Computed values

a single Ge adatom on Co(0001)
functional: RPBE
minimum adatom–Co distance at the TS of the lowest-barrier hop: 2.33 Å
transition-state height above the clean surface's topmost atom, for the lowest-barrier hop: 1.91 Å
atoms-in-molecules (AIM) charge at the saddle point of the minimum-barrier hop: 0.13 e
absolute Hirshfeld spin moment of the adatom at the saddle point of the easiest hop: 0.23 Bohr magnetons